baddeleyite-type HfO2, nitrogen-calcium pair (N_O–Ca_Hf), net charge 0, oxygen site of coordination number 3, defect symmetry C1 | DFT (r2SCAN) | d(N–O) at the defect: 1.383 angstrom | total spin magnetic moment: 1 μ_B
gas-phase reaction RuCpEt(CO)2 + HF → RuCpF(CO)2 + C2H6 | ωB97M-V//PBE0-D3(BJ) (remark: not checked against measurements) | ΔrH(298 K): -16.4 kJ mol⁻¹ | reaction Gibbs free energy at 298 K and 1 bar: -20 kJ mol⁻¹ | reaction Gibbs free energy at 500 K and 1 bar: -23 kJ mol⁻¹ | reaction Gibbs free energy at 700 K and 1 bar: -26 kJ mol⁻¹
single W adatom on the Pt(111) surface | r2SCAN+rVV10 (remark: this method missed its lab check on metal adatoms; the program warned about an electronic state) | adatom adsorption energy, E_ads = E(slab+atom) − E(slab) − E(atom): -6.372 eV
NH2/NH-terminated amorphous Si3N4 (4.3 NH2/nm², 4.3 NH/nm²), reaction N-H* + RuCpEt(CO)2 → N-RuEt(CO)2* + CpH (RuCpEt(CO)2 = dicarbonyl(cyclopentadienyl)(ethyl)ruthenium) at a full inhibitor layer of acetylacetone (enol) (bound by Hacac + NH2* → C5H7O2* + NH3; 3.4 per nm²), less one molecule per cell,, 1.16 nm² of surface per supercell | optB88-vdW//r2SCAN+rVV10 (remark: not checked against measurements; an unconfirmed saddle; its edge-sharing tetrahedra may be unusually reactive; one patch of a glass that a learned potential made; the slab has a lower form) | ΔE_TS (vs. separated reactants): 1.47 eV | energy barrier with respect to the adsorbed state: 2.61 eV | transition-state energy difference between the inhibited and uninhibited surfaces (inhibited − uninhibited, each at its best site): 0.84 eV
pseudomorphic Ru on Mo(100) | r2SCAN+rVV10 | ε_∥ relative to bcc (100) at the same atomic volume (+ tensile, − compressive): 5.1 %
gas-phase reaction ZnCl(NEt2) → Zn(NEt2) + Cl | a collision-limit estimate on PBE0-D3(BJ) (remark: not checked against measurements) | log10 of the upper limit to the high-pressure-limit rate constant (s⁻¹) at 200 °C: -32.3 | log10 of the upper limit to the high-pressure-limit rate constant (s⁻¹) at 300 °C: -23.6 | log10 of the upper limit to the high-pressure-limit rate constant (s⁻¹) at 400 °C: -17.6
a-InGaZnO4 at a low density of 4.75 g/cm³, O atom (neighbours Zn at 1.85 Å (which has 3 O), In at 2.08 Å (6 O), In at 2.12 Å (5 O); 2.79 Å from the defect) at interstitial H (charge 0; as H on metal; nearest metals Zn at 1.7 Å, Ga at 2.0 Å, Zn at 3.3 Å, Zn at 3.7 Å and In at 3.7 Å) | HSE06 on r2SCAN geometries (remark: a learned potential made the glass; the structure isn't a minimum in HSE06; this form is never the stable one in HSE06) | isotropic hyperfine interaction constant of the ¹⁷O nucleus: -18.8 MHz | ¹⁷O hyperfine tensor eigenvalue closest to zero: -0.2 MHz | principal value of A(¹⁷O) with the second-largest magnitude: -0.7 MHz | ¹⁷O hyperfine principal value (largest in magnitude): -55.5 MHz
SiI3OC(CH3)(CHC(CH3)(O)) adsorbed on Co/Si-terminated CoSi2(110) | rev-vdW-DF2 (remark: a lower, chelated state may have been missed) | nearest surface Co distance from adsorbate C: 2.16 angstrom | nearest surface Si distance from adsorbate O: 1.73 angstrom | nearest surface Si distance from adsorbate C: 1.97 angstrom | nearest surface Co distance from adsorbate I: 2.65 angstrom | maximum C-C bond length within the adsorbate: 1.52 angstrom | max. C-O bond length (adsorbate): 1.45 angstrom
orthorhombic Sb2Se3, hydrogen at the selenium position (H_Se), 4c site, 3-fold coordinated by antimony, average site–Sb distance 2.87 Å | r2SCAN+rVV10 with HSE06 band edges (remark: this method missed its lab check on levels) | zero-phonon line (ZPL) for hole capture at q = -1: 0.89 eV | reorganization energy for hole capture by the q = -1 defect: 0.50 eV | mean phonon energy of the q → q + 1 hole-capture transition with q = -1: 12 meV | Huang–Rhys factor (lower bound) for hole capture in the -1 charge state: 43.3 | classical hole capture barrier (q = -1): 0.08 eV | emission FWHM at 300 K for hole capture in charge state -1: 0.38 eV
the gas-phase oxidative addition MoBr4 + H2 → MoH2Br4 | CCSD(T)//ωB97X-D3(BJ) (remark: the same calculation in ωB97M-V missed its lab check on activation energies; part of the path wasn't followed, so the barrier may be higher; its basis overbinds saddles with such heavy atoms, so the barrier is probably too low) | ΔH‡ (298 K, singlet, vs. separated reactants): 160.0 kJ mol⁻¹
an extra Y atom in hydrogenated amorphous silicon nitride (SiN:H) with 20% H, charge +3, Fermi level at mid-gap, mean over cells' lowest sites | PBEsol on r2SCAN geometries (remark: not checked against measurements; the glass is a bond-switching model) | heat of solution relative to bulk Y: -0.15 eV | solution energy (atomic Y reference): -4.77 eV
electron-induced loss of a singly charged fluorine cation from gas-phase GaHFCl leaving neutral GaHCl and 2 free electrons | ωB97M-V//ωB97X-D3(BJ) (remark: not checked against measurements) | reaction threshold energy from thermochemistry at 0 K: 22.84 eV
clean (110)-oriented NiAl surface, O atom (bonded to H and C, and to Al of the surface) of intact adsorbed HCOOH, at a coverage of 1.08/nm² | RPBE ΔSCF on r2SCAN+rVV10 geometries (remark: its lab check passed, but had no case like this) | O 1s core-electron binding energy (CEBE) from E_F on a scale anchored to one measured line: 532.72 eV
gas-phase TS connecting the reactants CH3CH2SH and SiCl(OSiH3)3 with the products HCl and Si(OSiH3)3(SCH2CH3), singlet path; second reactant: a molecular model of a chloride; surface modeled: silica | ωB97X-D3(BJ) | imaginary frequency magnitude: 155 cm⁻¹ | Hirshfeld fragment charge (first reactant): 0.42 e
otherwise adsorbate-free Si(001) 2×1 surface with one Ge atom in the subsurface directly under the adsorption site, reaction Cl* + H* → HCl(g) (recombinative desorption) at neighbouring atoms of two dimers in one row (Si-Cl and Si-H), slab model with a 2.36 nm² lateral cell | RPBE//r2SCAN+rVV10 (remark: r2SCAN+rVV10 missed its lab check on barriers; no saddle was found) | activation energy E_a: 2.03 eV
diamond cubic Si, iron interstitial (Fe_i), total spin moment of 3 μB in the +1 charge state and 2 μB in the 0 charge state | DD-r2SCAN (remark: this level is far from its measurements) | configuration coordinate displacement ΔQ for the +1/0 transition: 1.11 amu^½ Å | max. atomic displacement, +1/0: 0.10 angstrom
amorphous SiO2 with 4.1 OH per nm², reaction O-H* + Ru(cymene)(chd) → O-Ru(chd)(cymene·H)* (Ru(cymene)(chd) = (1,3-cyclohexadiene)(p-cymene)ruthenium) at a full inhibitor layer of (dimethylamino)trimethylsilane (bound by SiMe3(NMe2) + H* → SiC3H9* + C2H7N; 2.8 per nm²), less one molecule per cell,, 1.45 nm² cell | r2SCAN+rVV10 (remark: one patch of a glass that a learned potential made; the slab has a lower form) | reacting H···C separation at the transition state: 1.36 angstrom | reacting Ru···O separation at the transition state: 2.33 angstrom | reacting O···H separation at the transition state: 1.30 angstrom | reacting Ru···C separation at the transition state: 2.93 angstrom
gas-phase ion-pair formation e⁻ + ZnMe(NCO) → Zn(NCO)⁻ + CH3⁺ + e⁻ | CCSD(T)//ωB97X-D3(BJ) (remark: not checked against measurements) | reaction threshold energy from thermochemistry at 0 K: 10.94 eV
(110)-twinned MnP-type NiSi with Ni replaced by Mg at the twin boundary, boundary loaded with 1.47 solute atoms per nm² | PBEsol + Landauer transport (remark: the same calculation in r2SCAN missed its lab check on pure metals' clean boundaries; may not be converged) | solute contribution to the specific grain boundary resistance: 0.010 fΩ m² | RA: 1.16 fΩ m² | R̄: 41.8 % | specific Landauer conductance (per unit area): 0.3595 ×10¹⁵ S/m²
a-InGaZnO (In:Ga:Zn = 4:1:1), Ga atom (neighbours O at 1.81, 1.82, 1.85 and 1.86 Å; nearest metal In at 3.02 Å; 2.65 Å from the defect) at interstitial H (charge +1; as a hydroxyl; nearest metals Zn at 2.5 Å, In at 2.6 Å, Ga at 2.6 Å, In at 2.7 Å and In at 3.0 Å) | LAK on r2SCAN geometries (remark: such values missed their lab check; a learned potential made the glass) | C_Q (e²qQ/h) of ⁷¹Ga: 17.4 MHz | asymmetry parameter η of the electric field gradient tensor: 0.74
the 180° domain wall on (31-40) in wurtzite GaN, an IDB* with a kink every 3½ cells, whose step moves those kinks, at -2% biaxial strain across the polar axis | LDA on r2SCAN+rVV10 geometries (remark: not checked against measurements) | domain wall formation energy (DWE): 437.5 mJ/m² | domain-wall motion barrier per unit wall area: 186.5 mJ/m²
Al(CH3)Cl* dissociation into AlCl* and CH3* on Mo(111) | optB88-vdW//rev-vdW-DF2 (remark: this method puts whole depositions too far uphill) | reaction energy at infinite separation of the adsorbed species: -0.02 eV
SiH2Cl2 adsorbed on the Si-terminated NbSi2(10-12) surface pre-covered by 5.2 I nm⁻², slab area 1.53 × 10⁻¹⁴ cm² per cell | rev-vdW-DF2 (remark: the surface itself rearranges) | max. Cl-Si bond length (adsorbate): 2.07 angstrom | r(Si–H) within the adsorbate: 1.48 angstrom
SiMe3(OEt) adsorbed on hydroxylated α-Al2O3(0001), with 15.3 bridging OH per nm², not dissociated, surface concentration 0.73E14 cm-2 | HSE06-D3//r2SCAN+rVV10 (remark: not checked against measurements) | adsorption energy (negative if bound): -0.91 eV